crystal; space group; case; method; remark; result
NbB2; P-3m1; W substituting for Nb, 1 in 18; r2SCAN; -; "lattice constant a 3.097 Å; lattice constant c 3.323 Å; mean distance from the doped site to its 12 nearest neighbours 2.432 Å; change in volume per atom -0.344 %"
Ga2MnWO8; Cmmm; -; EV93; -; calculated band gap 0.65 eV
V5Au; Cmmm, no. 65; neutral antisite gold on the vanadium sublattice (Au_V) (site 2 of 3), 24-atom supercell, Au-rich conditions; r2SCAN; -; defect formation energy 0.37 eV
Na2ZrTeO6; R-3; (11-20) surface, 8.3 Å film; sX-LDA; -; calculated smallest direct gap 3.478 eV
CaNi2Cu4; I4/mmm, no. 139; -; vdW-DF-cx; -; calculated band gap 0.00 eV
BeZn3Se4; I-42m, no. 121; (100)-oriented surface, 11.0 Å slab; HSE06; -; calculated smallest direct gap 1.982 eV
Ni6ZnSn; P-6m2, no. 187; cobalt atom occupying a nickel lattice site (Co_Ni) (site 2 of 2), 1 in every 18 substituted; PBEsol; doubtful; net spin moment of the cell 4.279 μB
Mg4Zr4Pd7Pt; Cm; -; BEEF-vdW; -; "density of states within about 0.4 eV of the Fermi level 0.654 states/eV per atom; energy of mixing from MgZrPd2 and MgZrPt2 in the P63/mmc structure -6.030 meV/atom"
BaCuGa3; I4mm; (100) surface, 8.8 Å film; r²SCAN-L; doubtful; density of states within about 0.2 eV of the Fermi level 0.621 states/eV per atom
Tl3Cu3Ta2S8; P1, no. 1; -; r²SCAN+rVV10; -; "calculated widest gap near the Fermi level 1.950 eV; calculated gap between filled and empty levels 1.950 eV"
TiCoPdGa; I-4m2; neutral Ti vacancy, 32-atom cell, from the pure elements; r²SCAN-L; doubtful: it includes the strain energy of another functional's geometry; defect formation energy 2.13 eV
YbCu4Al8; Immm, no. 71; neutral antisite ytterbium on the copper sublattice (Yb_Cu), periodic cell with 26 atoms; HSE06; -; density of states within about 0.4 eV of the Fermi level 0.263 states/eV per atom
K3HfTa2O9; P-3m1; Ru substituting for Ta, 1 in 6; optB88-vdW; -; density of states within about 0.4 eV of the Fermi level 0.302 states/eV per atom
NaGeSb; P6_3mc, no. 186; silicon atom occupying an antimony lattice site (Si_Sb), 1 in every 8 substituted; PBEsol+D3(BJ); -; calculated gap between filled and empty levels 0.000 eV
Mg2Cu3Ge; P63/mmc; Cd substituting for Mg, 1 in 12; r2SCAN; -; "lattice constant a 5.025 Å; lattice constant c 7.970 Å; mean distance from the doped site to its 16 nearest neighbours 2.956 Å; change in volume per atom 0.260 %"
NiZnAs; P4/nmm, no. 129; neutral native nickel interstitial (Ni_i), 24-atom cell, chemical potentials of the pure elements; OFR2; doubtful: it includes the strain energy of another functional's geometry; defect formation energy 0.43 eV
Hf2Ge; I4/mcm, no. 140; yttrium atom occupying a hafnium lattice site (Y_Hf), 1 in every 16 substituted; r2SCAN; -; substitution energy 0.71 eV
InAlPSb; Cc, no. 9; (010)-oriented surface, 4.2 Å slab; HSE06; -; calculated band gap 2.33 eV
LuCoH3; Cmcm, no. 63; (100)-oriented surface, 3.5 Å slab; r²SCAN+rVV10; -; electron affinity 2.20 eV
SnGeS3; P2_1/c, no. 14; atomically thin sheet, 2-layer slab; r²SCAN+rVV10; -; cleavage energy 0.33 J/m2
BaCu2P2; P4/nmm, no. 129; (100)-oriented surface, 8.5 Å slab; r2SCAN; -; density of states within about 0.2 eV of the Fermi level 0.410 states/eV per atom
NbNi3; P6_3/mmc, no. 194; (0001)-oriented surface, 8.5 Å slab; HSE03; -; density of states within about 0.2 eV of the Fermi level 0.566 states/eV per atom
CsEuS2; R-3m, no. 166; -; SCAN+rVV10; -; net moment 1.50 μB/atom
CaRuPtSi2; I-4m2, no. 119; -; mBEEF; -; density of states within about 0.4 eV of the Fermi level 0.319 states/eV per atom